Simulation summary

Zn4SSeTe2 (Cm) (-3% uniaxial strain along [010]) was studied in HSE06, where its V/N equals 24.8 Å³ per atom. Within r2SCAN+rVV10, γ-TiAl (-3% axial strain along [001] at fixed cross-section) is found to have a density of states N(E) averaged over approximately EF ± 0.2 eV of 0.793 states/eV per atom, an average electron speed at the Fermi level of 4.106 10⁵ m/s, a total energy per atom referenced to zero strain of 8.859 meV/atom and a stress along the uniaxial loading direction (positive for tension) of -5.668 GPa.